First-principles data

α-cristobalite SiO2(101) with 4.9 Q³ silanols/nm², V atom (in ClOV; bonded to O and Cl, and to 2 O of the surface) of the adsorbed product of the step O-VOCl2* + H → O-VOCl* + HCl (earlier: VOCl3 binds at O-H and loses Cl as HCl), coverage 0.61 per nm² | HSE06 ΔSCF on r2SCAN+rVV10 geometries (remark: its lab check passed, but had no case like this; its calibration, in a metal, may not carry over; the product may have lower forms; less sure, as electrons probably drifted into a level that the hole pulls down; about the mean of a spin-split line; less sure for a transition metal in a compound) | core-level V 2p3/2 binding energy (from the vacuum level of the adsorbate-free surface, calibrated to one measured line): 522.20 eV